Simulation summary

antipolar orthorhombic Pbca HfO2 with an aluminum cation fraction of 12.5% and a compensating oxygen-vacancy concentration of 3.12% of O sites, clamped to the polar phase's (001) plane at 0% biaxial strain, in its own lowest orientation, one quasi-random Hf28Al4O62 cell by HSE06 on r²SCAN+rVV10 geometries (remark: not checked against measurements; a more distorted form of the stress-free polar phase is lower) → energy relative to the polar Pca21 film 17.5 meV per formula unit
bare (0001)-oriented β-Si3N4 surface, Cl atom (in Cl3Si; bonded to Si; one of 3 alike) of the adsorbed product of the step SiCl3* → SiCl2* + Cl* (earlier: Si2Cl6 dissociates at its bond to SiCl3; SiCl3 = trichlorosilyl), coverage 0.67 per nm² by r²SCAN+rVV10 (remark: the surface is metastable, as it has a lower form; the product may have lower forms) → bond length Cl-Si 2.03 Å, height above the adsorbate-free surface's top heavy atom 2.2 Å
first transition state in the aqueous cleavage of the Si-H bond of Si-H on the dimer of a nine-atom cage cut from Si(100) and capped with H (a cluster model of silicon) by F⁻, 3 further explicit waters, etchant at 1 mol/L, associative path; at this point: Si-F forms by ωB97M-V/SMD//B3LYP-D4 → Si-H Wiberg bond order (bond to the leaving group) 0.93, intrinsic atomic orbital charge on the central Si 0.23 e, intrinsic atomic orbital charge on the leaving H -0.11 e, Si-F Wiberg bond order (forming bond) 0.14
near-interface O interstitial at Al2O3 on GaN(0001), 5.1 Å into the amorphous Al2O3 from interface 2, the N face, (000-1), of GaN against Al2O3, bonded to 2 Al + 1 O at charge 0, bonded to 3 Al at charge -2 by HSE06 (remark: one site in one model; a metastable level; the defect moves or rebonds away from this site; its depth differs with its charge; this method missed its lab check) → transition level above valence band of amorphous Al2O3 (-1/-2) 1.86 eV, transition level below conduction band of amorphous Al2O3 (-1/-2) 3.57 eV